Simulation summary

a free-standing (010) film of 6 cation layers cut from polar orthorhombic (Pca21) Hf0.5Zr0.5O2, polar axis c, Hf and Zr in alternate planes, 2×1 cell, bare, doped with 1 La for Hf and 1 interstitial H per 53 Å² cell, dopants in the middle layers by r2SCAN+rVV10 (remark: not checked against measurements; the doped film is only metastable; includes a lasting rearrangement of the host) -> solution energy with chemical potentials set by H2O, hexagonal La2O3 and monoclinic HfO2 -0.525 eV per La, magnitude of the dopant-induced change in the vacuum potential step across the slab 0.43 eV